Simulation summary

rVV10 gives WCr3O12 in Pmm2, orthorhombic (fixed WRe3O12 cell) a mean distance to the nearest neighbour of 1.776 Å and a mean distance from the Cr site to its 5 nearest neighbours of 1.863 Å. DFT-PBEsol gives TiSiC2 in P6_3mc, hexagonal (fixed ZrSiC2 cell) a mean distance to the nearest neighbour of 2.013 Å and a mean distance from the Ti site to its 4 nearest neighbours of 2.092 Å. DFT-PBE predicts that RbK2Mn2F7 in I4/mmm, tetragonal ((001)-plane biaxial strain: +1.5%, cell clamped out of plane) (remark: not the ground state) has a mean distance to the nearest neighbour of 2.296 Å, a shortest distance from K to its first shell of neighbours of 2.650 Å and a longest distance from K to its first shell of neighbours of 3.077 Å. DFT-PBEsol gives LiCr2O4 in Fd-3m, cubic (fixed LiMo2O4 cell) a mean distance to the nearest neighbour of 1.964 Å and a mean distance from the Cr site to its 6 nearest neighbours of 1.958 Å. PBE+D3(BJ) gives ordered In0.25Ga0.75Te0.5Se0.5 in P3m1, trigonal ((0001)-plane biaxial strain: -4.5%, cell clamped out of plane) a mean distance to the nearest neighbour of 2.543 Å, a shortest distance from Ga to its first shell of neighbours of 2.429 Å and a longest distance from Ga to its first shell of neighbours of 2.606 Å. DFT-PBE gives ZrTi2NiSi4 in Pm (+3% shear strain between [100] and [010]) a mean distance to the nearest neighbour of 2.456 Å, a shortest distance from Si to its first shell of neighbours of 2.333 Å and a longest distance from Si to its first shell of neighbours of 2.920 Å. DFT-PBEsol predicts that Sb2AlP2As in P3m1 (on the lattice of In2AlP2As) has a mean distance to the nearest neighbour of 2.590 Å and a mean distance from the Sb site to its 4 nearest neighbours of 2.726 Å. DFT (LDA) gives LiLaSb2O7 in I-4m2, tetragonal ((001)-plane biaxial strain: -4.5%, cell clamped out of plane) a mean distance to the nearest neighbour of 1.998 Å, a shortest distance from La to its first shell of neighbours of 2.545 Å and a longest distance from La to its first shell of neighbours of 2.616 Å. DFT-PBEsol predicts that ordered Cd0.5Zn0.5Te in R3m, rhombohedral (sheared by +2.4% between the [1-100] and [0001] axes) has a mean distance to the nearest neighbour of 2.678 Å, a shortest distance from Te to its first shell of neighbours of 2.630 Å and a longest distance from Te to its first shell of neighbours of 2.800 Å. DFT-PBEsol predicts that SrBaHf2O6 in P4/mmm (on the lattice of SrPbHf2O6) has a mean distance to the nearest neighbour of 2.211 Å and a mean distance from the Ba site to its 12 nearest neighbours of 2.926 Å. DFT-r2SCAN gives a 2D sheet of SnTiS2Se2 (fixed SnGeS2Se2 cell) a mean distance to the nearest neighbour of 2.517 Å, a height between the outermost atoms of 2.993 Å and a mean distance from the Ti site to its 6 nearest neighbours of 2.527 Å. DFT-PBEsol gives SrTiO3 in P4/mbm, tetragonal ((110)-plane biaxial strain: +1.6%, cell clamped out of plane) a mean distance to the nearest neighbour of 2.125 Å, a shortest distance from O to its first shell of neighbours of 1.948 Å and a longest distance from O to its first shell of neighbours of 1.979 Å. DFT-PBE gives TiWNi4 in C2/m, monoclinic ((010)-plane biaxial strain: +2%, cell clamped out of plane) a mean distance to the nearest neighbour of 2.592 Å, a shortest distance from W to its first shell of neighbours of 2.606 Å and a longest distance from W to its first shell of neighbours of 2.749 Å. DFT-PBEsol predicts that MgIr6Ga6 in P6/mmm, hexagonal (fixed MgCo6Ga6 cell) has a mean distance to the nearest neighbour of 2.445 Å and a mean distance from the Ir site to its 10 nearest neighbours of 2.478 Å. DFT-PBEsol predicts that KAgAlF5 in Pmmm (+3.38% shear strain between [001] and [100]) has a mean distance to the nearest neighbour of 2.030 Å, a shortest distance from K to its first shell of neighbours of 2.746 Å and a longest distance from K to its first shell of neighbours of 2.982 Å. DFT-PBEsol gives HfWO5 in I4mm, tetragonal (fixed TiWO5 cell) a mean distance to the nearest neighbour of 1.816 Å and a mean distance from the Hf site to its 5 nearest neighbours of 1.927 Å.